DFT results

Within HSE06 (relaxed in HSE06), one H atom captured in an O vacancy in a-GaSnZnO_x (Ga:Sn:Zn = 1:2:4) (E<sub>F</sub> at the CBM, chemical potentials referenced to ½O<sub>2</sub> and ½H<sub>2</sub>) (remark: a learned potential made the glass; not checked against measurements) is found to have a standard deviation over sites of the formation energy (charge +1) of 0.43 eV.

An O atom (bonded to 4 Zn; 3.55 Å from the defect) at an O vacancy (charge +2; the missing O was bonded to 1 Ga and 3 Zn; nearest metals Zn at 2.0 Å, Zn at 2.4 Å, Zn at 2.6 Å, Ga at 2.6 Å and Zn at 3.0 Å) in amorphous Ga-Zn-O with Ga:Zn = 1:5 was studied in HSE06 on r2SCAN geometries (remark: such values missed their lab check; a learned potential made the glass), where its quadrupole coupling C_Q of ¹⁷O equals -2.47 MHz.

Be incorporated on the Si sublattice in beta-SiC (3C polytype, charge 0, spin 1, about C2v symmetry, nucleus: C with 4 Si at 1.89 to 1.90 Å, 3.0 Å from the atom with the most spin, mean of 2 alike) was studied in HSE06, where its isotropic ¹³C hyperfine coupling a equals 5.52 MHz, its axial ¹³C hyperfine coupling b (A∥ = a + 2b) equals 2.74 MHz, its net spin on the atom (in its Voronoi cell) equals 0.049 electrons, its net s spin on the atom (in its PAW sphere) equals 0.003 electrons and its net p spin on the atom (in its PAW sphere) equals 0.029 electrons.

Ge(100)-(2×1) with singly Cl-capped dimer atoms and 1.6 O/nm² adsorbed (in-plane supercell area: 1.28 nm2) was studied in r2SCAN+rVV10 (remark: a rebuilt layer, which a real surface needn't reach), where its mean Bader charge before the modification (surface Ge bonded to 1 O of the added atoms) equals 0.52 e, its mean Bader charge after the modification (surface Ge bonded to 1 O of the added atoms) equals 1.15 e, its mean length of the intact back bonds to Ge before the modification (surface Ge bonded to 1 O of the added atoms) equals 2.448 Å and its mean length of the intact back bonds to Ge after the modification (surface Ge bonded to 1 O of the added atoms) equals 2.435 Å.